Simulation summary

Y₂Ru₃IrGe₄ in P-4m2, tetragonal was studied in r2SCAN, where its bulk modulus equals 151 GPa.
Gd2CCl in R-3m was studied in r2SCAN, where its bulk modulus equals 73 GPa.
Within r²SCAN+U, NiMnTi₂O₆ in R3, rhombohedral is found to have a bulk modulus of 188 GPa.
Zr₂S₃ in R-3, rhombohedral was studied in r2SCAN, where its bulk modulus equals 80 GPa.
MnFe₃Al₄ in P4/mmm, tetragonal was studied in r2SCAN, where its bulk modulus equals 130 GPa.
Within r2SCAN, La₂Ru₂Zn₃ in C2/m, monoclinic is found to have a bulk modulus of 87 GPa.
Ca4GaSb in P4/mmm was studied in r2SCAN, where its bulk modulus equals 32 GPa.
Within r2SCAN, Sc5IrAu4 in P4/mmm is found to have a bulk modulus of 126 GPa.
Within r2SCAN, LaCoNiP₂ in I-4m2, tetragonal is found to have a bulk modulus of 120 GPa.
Within r2SCAN, Sr₂Ga₂Al in C2/m, monoclinic is found to have a bulk modulus of 39 GPa.
V₂Ru₃As₂ in R3m, rhombohedral was studied in r2SCAN, where its bulk modulus equals 206 GPa.
ordered Hf₀.₅Zr₀.₅As in P-6m2, hexagonal was studied in r2SCAN, where its bulk modulus equals 130 GPa.
Within r2SCAN, Nb₆NiIr in Pm-3, cubic is found to have a bulk modulus of 213 GPa.
Pd₆AuSb in P-6m2, hexagonal was studied in r2SCAN, where its bulk modulus equals 170 GPa.
Sc₄Ru₃Ir in I4/mmm, tetragonal was studied in r2SCAN, where its bulk modulus equals 159 GPa.
Within r2SCAN, Al₃O₃N in R-3m, rhombohedral is found to have a bulk modulus of 234 GPa.